PtIr₂ in P3̄m1, 193Ir Mössbauer spectroscopy; DFT (r2SCAN); Ir isomer shift relative to Ir metal: -0.12 mm/s
AuRhTi₂ in P4/mmm; DFT (r2SCAN); magnitude of the spin contribution to the titanium magnetic moment in the presence of SOC: 0.63 Bohr magnetons